DFT results

Task: estimate the r2SCAN with spin–orbit coupling result for holes in rhombohedral dysprosium oxide fluoride.
Answer: Seebeck coefficient at 900 K (doping 1e+18 per cm³) 813 μV/K, Seebeck coefficient at 900 K (doping 1e+19 per cm³) 615 μV/K, Seebeck coefficient at 900 K (doping 1e+20 per cm³) 416 μV/K and Seebeck coefficient at 900 K (doping 1e+21 per cm³) 218 μV/K

Q: What does HSE06 with spin–orbit coupling give for electrons in strontium chlorate [Fdd2]?
A: The Seebeck coefficient at 600 K (doping 1e+18 per cm³) is -737 μV/K, the Seebeck coefficient at 600 K (doping 1e+19 per cm³) is -539 μV/K, the Seebeck coefficient at 600 K (doping 1e+20 per cm³) is -342 μV/K and the Seebeck coefficient at 600 K (doping 1e+21 per cm³) is -155 μV/K.

Q: What does r2SCAN give for silver orthosilicate [P42/n]?
A: The electron Frohlich coupling is 1.52, the electron polaron binding is 54 meV, the electron polaron mass is 1.1 m_e, the hole Frohlich coupling is 1.87, the hole polaron binding is 67 meV and the hole polaron mass is 1.8 m_e.

Task: estimate the r2SCAN+rVV10 result for tetrathallium mercury hexaiodide [P4/mnc].
Answer: highest phonon frequency 178 cm-1, highest longitudinal phonon frequency at gamma 177 cm-1, mean phonon frequency 55 cm-1, Debye temperature of the mean phonon frequency 105 K, widest phonon gap 52 cm-1 and zero point energy 10.2 meV/atom